DFT results

SrO in P63/mmc, (10-11) surface, 9.0 Å film
functional: HSE
calculated band gap: 2.93 eV
lab value: bulk SrO (NaCl type, Fm-3m): band gap = 6.0 eV (approximate)

LiRbCl2 in P4/nmm, (100) surface, slab thickness = 4.7 Å
functional: HSE12s
calculated band gap: 6.28 eV

cadmium telluride (CdTe) in C2
functional: HSE03
calculated band gap: 0.84 eV
lab value: CdTe (F-43m): band gap = 1.47 eV (direct)

AlPt2Co3, film, in (110) orientation,, t_film ≈ 8 Å, surface ∥ parent {110}_tet
functional: HSE
calculated band gap: 0.00 eV